Calculations on LaYPt₂ (space group Amm2, no. 38) (-0.8% biaxial strain in the (001) plane) with HISS yield a density of states within about 0.2 eV of the Fermi level of 0.538 states/eV per atom, a mean Fermi velocity of 5.515 10⁵ m/s, an energy relative to the unstrained cell of 1.354 meV/atom and a mean in-plane stress, positive in tension of -1.069 GPa.
With DFT-PBEsol, we obtain for MoPt₅ (space group Cmmm, no. 65) a volume of 15.0 Å³/atom.
With DFT-r2SCAN, we obtain for Nb₃Ti₃Ge₂Si (space group P6̄2m, no. 189) (remark: doubtful) a phonon-limited resistivity at 300 K of 121.6 μΩ cm.
Calculations on Be2Ge2P3Sb (space group C2) with HISS+SOC yield a computed smallest direct gap of 1.640 eV and a hole mass (harmonic mean over directions) of 0.221 m_e.